Within PBEsol on HSE06 geometries, the point defect Pd<sub>Al</sub> in wurtzite aluminium nitride (P6<sub>3</sub>mc, #186) (charge -2, spin 1/2, about Cs symmetry, nucleus: Al with 4 N at 1.82 to 1.91 Å, 3.11 Å from the atom with the most spin, mean of 2 alike) is found to have an aluminum-27 nuclear quadrupole coupling eQV_zz/h of -5.22 MHz and an atomic spin population (Voronoi partitioning) of 0.009 electrons.